Simulation summary

At the PBEsol level, the ThCr2Si2-type Co₂SrP₂ (101) surface (10.6 Å film) shows a vacuum work function of 4.47 eV. At the r²SCAN level, a neutral Ru-on-B antisite (Ru(B)) in Ru₃ThB₂ in P6/mmm (36-atom cell) shows an average nearest-neighbor outward relaxation at the defect site of 0.162 angstrom and a displacement d_max of the most displaced host atom of 0.499 angstrom. According to PBE, ordered Na₀.₅Li₀.₅MgVO₄ in Amm2 has a ρ_calc of 3.117 g/cm^3, a nearest-neighbor distance averaged over all atoms of 1.825 angstrom, a lattice parameter a of 6.591 angstrom, a b of 5.680 angstrom, a lattice constant c of 8.777 angstrom and an average distance from Li to its 4 nearest neighbors of 2.136 angstrom. At the PBE level, the neutral O interstitial (Oᵢ) in Se in P3₁21 (under -0.8% of biaxial strain in the (0001) plane, 27-atom cell) shows a calculated energy of the lowest unoccupied state relative to the highest occupied state of 0.167 eV. At the SevenNet-0+D3(BJ) (machine-learned potential) level, BiYTe₃ in R3m shows an E_f of -0.82 eV atom⁻¹. According to HSE06@PBE, the ordered In₀.₅Al₀.₅P₀.₅As₀.₅ (112̄0) surface in R3m (8.1 Å film) has a calculated smallest direct gap of 2.213 eV. According to PBEsol, Cr₂WSi₆ in C222 has a θ_D^el of 689.5 K. At the r²SCAN level, the Al₂NiCo (010) surface in Pmc2₁ (9.8 Å film) shows a density of states within about 0.2 eV of the Fermi energy of 0.490 states/eV per atom.